DFT results

We ran rev-vdW-DF2 on SiH₃ adsorbed on the Rh(111) surface with 1.3 preadsorbed acetylacetonate ligands per nm² (1.57 nm² cell, acac: acetylacetonate) (remark: a bond is so stretched that an adsorbate may be little more than its pieces; an adsorbed state may be short-lived) and found that its d_min(Si–Rh), adsorbate Si to surface Rh is 2.28 Å, its d_min(H–Rh), adsorbate H to surface Rh is 1.61 Å and its Si–H bond length in the adsorbate is 1.50 Å.